formula; system; method; remark; result
gas-phase reaction Mo((CH3)3CN)2Cl2 → Mo((CH3)3CN)(NH)Cl2 + CH3C(CH2)CH3; -; PBE0-D3(BJ); not checked against measurements; "Δ_rH(298 K) 113.3 kJ mol⁻¹; ΔS_reaction (T = 298 K, P = 1 bar) 190 J/(mol K)"
gas-phase reaction CrO2(OiPr)2 → CrO2(OH)(OiPr) + propene; -; CCSD(T)//PBE0-D3(BJ); not checked against measurements; ΔH_rxn at 298 K 82.3 kJ mol⁻¹
gas-phase reaction ZnF2 → ZnF + F; -; rev-vdW-DF2//PBE0-D3(BJ); -; Δ_rH(298 K) 510.1 kJ mol⁻¹
gas-phase reaction CoCp(cod) + H2 → CoH(cod) + CpH; cod: 1,5-cyclooctadiene; CCSD(T)//PBE0-D3(BJ); "not checked against measurements; a ground state's spin is unsure"; ΔH_rxn at 298 K 282.9 kJ mol⁻¹
gas-phase reaction Al(C2H5)Br2 → Al(C2H5)Br + Br; -; ωB97M(2)//PBE0-D3(BJ); not checked against measurements; Δ_rH(298 K) 426.5 kJ mol⁻¹
the gas-phase protolysis SiH3N(CH3)2 + N2H4 → SiH2(N(CH3)2)(NHNH2) + H2; -; PBE0-D3(BJ)//ωB97X-D3(BJ); -; Δ_rH(298 K) -55.6 kJ mol⁻¹
gas-phase reaction Se(NMe2)2 + H2O → Se(NMe2)(OH) + HNMe2; -; ωB97M(2)//PBE0-D3(BJ); not checked against measurements; ΔH_rxn at 298 K 27.3 kJ mol⁻¹
gas-phase reaction Al(CH3)ClI → Al(CH3)Cl + I; -; r2SCAN+rVV10//PBE0-D3(BJ); not checked against measurements; Δ_rH(298 K) 336.9 kJ mol⁻¹
the gas-phase reaction Si(NHMe)4 → SiH(NHMe)3 + HN=CH2; -; PBE0-D3(BJ); not checked against measurements; "ΔH_rxn at 298 K 188.7 kJ mol⁻¹; entropy of reaction, ΔS_rxn (T = 298 K, P = 1 bar) 181 J/(mol K)"
the gas-phase reaction Ti(OMe)4 + H2S → Ti(OMe)3(SH) + MeOH; -; r2SCAN-D4//PBE0-D3(BJ); not checked against measurements; ΔH_rxn at 298 K 30.8 kJ mol⁻¹
bimolecular gas-phase exchange SiBr4 + Al(CH3)2Cl → SiBr3Cl + Al(CH3)2Br; -; CCSD(T)//ωB97X-D3(BJ); not checked against measurements; Δ_rH(298 K) -4.5 kJ mol⁻¹
gas-phase reaction Zn(N(CH3)2)(C2H5) → ZnH(C2H5) + CH3NCH2; -; RPBE//PBE0-D3(BJ); not checked against measurements; Δ_rH(298 K) 72.6 kJ mol⁻¹
gas-phase reaction PdCp(allyl) + HF → Pd(allyl)F + CpH; -; ωB97M-V//PBE0-D3(BJ); not checked against measurements; "ΔH_rxn at 298 K 102.5 kJ mol⁻¹; G(products) − G(reactants) at 298 K and 1 bar 90 kJ mol⁻¹; G(products) − G(reactants) at 500 K and 1 bar 81 kJ mol⁻¹; G(products) − G(reactants) at 700 K and 1 bar 74 kJ mol⁻¹"
gas-phase reaction Sn(tBu)(NMe2)3 → SnH(tBu)(NMe2)2 + MeN=CH2; -; ωB97M-V//PBE0-D3(BJ); not checked against measurements; "ΔH_rxn at 298 K 97.2 kJ mol⁻¹; G(products) − G(reactants) at 298 K and 1 bar 44 kJ mol⁻¹; G(products) − G(reactants) at 500 K and 1 bar 6 kJ mol⁻¹; G(products) − G(reactants) at 700 K and 1 bar -32 kJ mol⁻¹"
gas-phase reaction Al(CH3CH(CH3)O)(C2H5)2 → Al(CH3CH(CH3)O)(C2H5)(CH2) + CH3; -; optB88-vdW//PBE0-D3(BJ); not checked against measurements; Δ_rH(298 K) 332.5 kJ mol⁻¹
gas-phase reaction Al(dmap)3 + H2O → Al(OH)(dmap)2 + Hdmap; dmap: 1-dimethylamino-2-propoxo; ωB97M-V//PBE0-D3(BJ); not checked against measurements; "ΔH_rxn at 298 K -1.3 kJ mol⁻¹; G(products) − G(reactants) at 298 K and 1 bar -17 kJ mol⁻¹; G(products) − G(reactants) at 500 K and 1 bar -29 kJ mol⁻¹; G(products) − G(reactants) at 700 K and 1 bar -42 kJ mol⁻¹"
gas-phase reaction Sn(OiPr)4 → Sn(OH)(OiPr)3 + propene; -; PBE0-D3(BJ); not checked against measurements; "ΔH_rxn at 298 K 71.8 kJ mol⁻¹; entropy of reaction, ΔS_rxn (T = 298 K, P = 1 bar) 207 J/(mol K)"
gas-phase abstraction Ru(dmbd)(CO)3 + CH3 → Ru(CH3C(CH2)C(CH2)CH2)(CO)3 + CH4; dmbd: 2,3-dimethylbutadiene; ωB97M-V//ωB97X-D3(BJ); this method missed its lab check on transition metals' reaction enthalpies; "Δ_rH(298 K) -48.2 kJ mol⁻¹; Gibbs free energy of the products relative to the reactants at 100 °C and 1 bar -47.3 kJ mol⁻¹; Gibbs free energy of the products relative to the reactants at 200 °C and 1 bar -47.0 kJ mol⁻¹; Gibbs free energy of the products relative to the reactants at 300 °C and 1 bar -46.7 kJ mol⁻¹; Gibbs free energy of the products relative to the reactants at 400 °C and 1 bar -46.3 kJ mol⁻¹"
gas-phase reaction Sn(NMe2)4 + H2S → Sn(NMe2)3(SH) + HNMe2; -; ωB97M-V//PBE0-D3(BJ); not checked against measurements; "ΔH_rxn at 298 K -60.8 kJ mol⁻¹; G(products) − G(reactants) at 298 K and 1 bar -74 kJ mol⁻¹; G(products) − G(reactants) at 500 K and 1 bar -83 kJ mol⁻¹; G(products) − G(reactants) at 700 K and 1 bar -92 kJ mol⁻¹"
insertion reaction SiCl4 + SiF2 → SiCl3SiClF2 in the gas phase; -; ωB97M-V//ωB97X-D3(BJ); -; "Δ_rH(298 K) -116.3 kJ mol⁻¹; Gibbs free energy of the products relative to the reactants at 100 °C and 1 bar -60.0 kJ mol⁻¹; Gibbs free energy of the products relative to the reactants at 200 °C and 1 bar -44.0 kJ mol⁻¹; Gibbs free energy of the products relative to the reactants at 300 °C and 1 bar -28.0 kJ mol⁻¹; Gibbs free energy of the products relative to the reactants at 400 °C and 1 bar -12.0 kJ mol⁻¹"
gas-phase reaction CoF2 + H2 → CoHF + HF; -; r2SCAN-D4//PBE0-D3(BJ); "not checked against measurements; the program warned about an electronic state"; ΔH_rxn at 298 K 114.3 kJ mol⁻¹
gas-phase reaction BH2OCH(CH2N(CH3)2)(CH3) → BH2OCH(CH2NCH3)(CH3) + CH3; -; optB88-vdW//PBE0-D3(BJ); not checked against measurements; Δ_rH(298 K) 259.4 kJ mol⁻¹
oxidative addition reaction RhCl(PF3) + CH3CH2I → Rh(C2H5)ClI(PF3) in the gas phase; -; CCSD(T)//ωB97X-D3(BJ); the same calculation in ωB97M-V missed its lab check on transition metals' reaction enthalpies; Δ_rH(298 K) -205.7 kJ mol⁻¹
the gas-phase reaction NHNH → NHN + H; -; ωB97M(2)//PBE0-D3(BJ); not checked against measurements; Δ_rH(298 K) 261.6 kJ mol⁻¹
bimolecular gas-phase exchange InCl3 + BH3 → InHCl2 + BH2Cl; -; CCSD(T)//ωB97X-D3(BJ); not checked against measurements; Δ_rH(298 K) -6.2 kJ mol⁻¹
gas-phase protolysis Ru(C2H5)Cp(CO)2 + HCOOH → Ru(C2H5)(HCOO)(CO)2 + CpH; -; ωB97M-V//ωB97X-D3(BJ); this method missed its lab check on transition metals' reaction enthalpies; "Δ_rH(298 K) 93.8 kJ mol⁻¹; Gibbs free energy of the products relative to the reactants at 100 °C and 1 bar 91.9 kJ mol⁻¹; Gibbs free energy of the products relative to the reactants at 200 °C and 1 bar 91.2 kJ mol⁻¹; Gibbs free energy of the products relative to the reactants at 300 °C and 1 bar 90.5 kJ mol⁻¹; Gibbs free energy of the products relative to the reactants at 400 °C and 1 bar 89.8 kJ mol⁻¹"
the gas-phase reaction Zr(NEt2)4 + HF → ZrF(NEt2)3 + HNEt2; -; ωB97M(2)//PBE0-D3(BJ); not checked against measurements; ΔH_rxn at 298 K -128.6 kJ mol⁻¹
vapor-phase conversion of WCl6 to W(N(CH3)2)Cl5 by protonolysis with HN(CH3)2 (byproduct HCl); -; ωB97M-V//ωB97X-D3(BJ); this method missed its lab check on transition metals' reaction enthalpies; "Δ_rH(298 K) -43.2 kJ mol⁻¹; Gibbs free energy of the products relative to the reactants at 100 °C and 1 bar -44.8 kJ mol⁻¹; Gibbs free energy of the products relative to the reactants at 200 °C and 1 bar -45.1 kJ mol⁻¹; Gibbs free energy of the products relative to the reactants at 300 °C and 1 bar -45.5 kJ mol⁻¹; Gibbs free energy of the products relative to the reactants at 400 °C and 1 bar -46.1 kJ mol⁻¹"
bimolecular gas-phase exchange WF6 + AlI3 → WF5I + AlFI2; -; PW6B95-D3(BJ)//ωB97X-D3(BJ); not checked against measurements; Δ_rH(298 K) 21.6 kJ mol⁻¹
bimolecular gas-phase exchange IrF6 + Al(CH3)3 → Ir(CH3)F5 + Al(CH3)2F; -; PW6B95-D3(BJ)//ωB97X-D3(BJ); "not checked against measurements; strong spin-orbit coupling is left out"; Δ_rH(298 K) -201.9 kJ mol⁻¹
the gas-phase reaction Al(N(CH3)2)(C2H5)2 → Al(N(CH3)2) + CH3CH2CH2CH3; -; ωB97M-V//PBE0-D3(BJ); not checked against measurements; Δ_rH(298 K) 94.9 kJ mol⁻¹
gas-phase reaction Al(CH3CH(CH3)O)(CH3)2 + Si(OOH)(OSiH3)3 → Al(OOSi(OSiH3)3)(CH3)2 + CH3CH(CH3)OH; "second reactant: a molecular model of a hydroperoxide; surface modeled: silica"; PBE0-D3(BJ)//ωB97X-D3(BJ); "not checked against measurements; the new group bends back onto the metal, which a surface may not allow"; Δ_rH(298 K) -46.8 kJ mol⁻¹